Calculated properties

YSc5Ga6 (space group Immm); r2SCAN meta-GGA; ρ × λ (worst axis) 21.4 ×10⁻¹⁶ Ω m²
Fe₃Pt (space group R-3m); r2SCAN meta-GGA; wavelength of the dip in reflectivity 400 nm; reflectance R(λ_dip) 49 %
BaAu₆In₄ (space group P-6); r2SCAN meta-GGA; unscreened Drude plasma energy 4.76 eV; minimum unscreened ħω_p over polarizations 4.45 eV; lowest plasmon frequency 10.30 eV; plasmonic figure of merit −ε′/ε″ at 633 nm 1.0; solar-weighted absorptance of an optically thick sample 27 %; luminous transmittance of a 10 nm thick film 28 %
SrHgPaCl₆ (space group P-31c); r2SCAN+rVV10; main component Vzz of the EFG tensor at Sr 1.49 ×10²¹ V/m²; quadrupole asymmetry parameter for strontium 0.00; absolute value of eQV_zz/h at the strontium nucleus 11.0 MHz; highest pure quadrupole resonance frequency of strontium 1.83 MHz; main component Vzz of the EFG tensor at Cl 2.95 ×10²¹ V/m²; quadrupole asymmetry parameter for chlorine 0.50
Sc₆PtCu₂ (space group Immm); r2SCAN meta-GGA; ⟨V_Bader⟩(Sc) 14.9 Å^3; ⟨V_Bader⟩(Pt) 38.3 Å^3; ⟨V_Bader⟩(Cu) 24.6 Å^3
K₂Li₂NpSe₄ (space group C2/m); r2SCAN+rVV10 shifted to the HSE06 gap; calculated absorption edge offset above Eg 0.17 eV; lowest photon energy with direct absorption coefficient α_dir ≥ 10 μm⁻¹ 3.01 eV; direct-transition absorption coefficient α(589 nm) 0.00 per μm; ideal solar conversion efficiency of a 0.5 micron thick PV cell without phonon-assisted absorption 12.2 %
ZrOSe (space group P4/nmm); r2SCAN shifted to the HSE06 gap; long-wavelength refractive index 3.25; high-frequency relative permittivity 10.5; RI at 589 nm 3.79; long-wavelength Δn 0.039; birefringence at a wavelength of 589 nm 0.110; lowest photon energy with direct absorption coefficient α_dir ≥ 1 μm⁻¹ 1.87 eV
Ni₉PdAl₂ (space group P4/mmm); r2SCAN meta-GGA; Ni 3d orbital occupancy per atom 8.8; Ni 3d-band center vs. EF (occupied states) -2.09 eV; Pd 4d orbital occupancy per atom 9.3; Pd 4d-band center vs. EF (occupied states) -3.67 eV; Al 3p orbital occupancy per atom 2.5; Al 3p-band center vs. EF (occupied states) -4.38 eV